Simulation summary

- gaseous AlH2(NEtMe2), name: (ethyldimethylamine)dihydridoaluminium: ωB97M-V without VV10//ωB97X-D3(BJ) (remark: not checked against measurements) static electronic polarizability (α_xx + α_yy + α_zz)/3 15.9 Å³
- gaseous B(NH2)2, name: diamidoboron: ωB97M-V without VV10//ωB97X-D3(BJ) (remark: not checked against measurements) static electronic polarizability (α_xx + α_yy + α_zz)/3 5.93 Å³
- gaseous TaHCl3, name: trichlorohydridotantalum: ωB97M-V without VV10//ωB97X-D3(BJ) (remark: not checked against measurements) static electronic polarizability (α_xx + α_yy + α_zz)/3 13.0 Å³
- gaseous BFI, name: fluoroiodoboron: ωB97M-V without VV10//ωB97X-D3(BJ) (remark: not checked against measurements) static electronic polarizability (α_xx + α_yy + α_zz)/3 7.89 Å³
- gaseous TiF2(OH), name: difluoro(hydroxo)titanium: ωB97M-V without VV10//ωB97X-D3(BJ) (remark: not checked against measurements) static electronic polarizability (α_xx + α_yy + α_zz)/3 5.50 Å³
- gaseous GaMe2(iBu), name: isobutyldimethylgallium: ωB97M-V without VV10//ωB97X-D3(BJ) (remark: not checked against measurements) static electronic polarizability (α_xx + α_yy + α_zz)/3 15.8 Å³
- gaseous AsH2Me, name: methylarsine: ωB97M-V without VV10//ωB97X-D3(BJ) (remark: not checked against measurements) static electronic polarizability (α_xx + α_yy + α_zz)/3 7.15 Å³
- gaseous ReH3, name: rhenium trihydride: ωB97M-V without VV10//ωB97X-D3(BJ) (remark: not checked against measurements; a ground state's spin is unsure) static electronic polarizability (α_xx + α_yy + α_zz)/3 7.13 Å³